First-principles data

HfSiC2 (P3m1, trigonal)
functional: PET-OMat-S (machine-learned potential)
single-crystal elastic constant C44: 16.31 GPa
Poisson's ratio (Voigt–Reuss–Hill average): 0.364

AlIn2Sc2BN6 (Cm, monoclinic)
functional: GGA-PBE
density ρ: 4.926 g/cm³
average nearest-neighbor distance: 1.862 Å
a-axis lattice constant: 5.774 Å
b: 10.15 Å
c: 10.15 Å
conventional unit-cell parameter β: 90.34 °